Computed values

the gas-phase reaction GeMe3(OtBu) → GeMe3 + OtBu was studied in a collision-limit estimate on CCSD(T)//PBE0-D3(BJ) (remark: not checked against measurements), where its log10 of an upper bound on the high-pressure rate constant in s⁻¹ at 200 °C equals -24.8, its log10 of an upper bound on the high-pressure rate constant in s⁻¹ at 300 °C equals -17.0 and its log10 of an upper bound on the high-pressure rate constant in s⁻¹ at 400 °C equals -11.6.

the gas-phase reaction Sn(SMe)4 → Sn(SMe)3 + SMe was studied in a collision-limit estimate on r2SCAN-D4//PBE0-D3(BJ) (remark: not checked against measurements), where its log10 of an upper bound on the high-pressure rate constant in s⁻¹ at 200 °C equals -8.3, its log10 of an upper bound on the high-pressure rate constant in s⁻¹ at 300 °C equals -3.4 and its log10 of an upper bound on the high-pressure rate constant in s⁻¹ at 400 °C equals 0.1.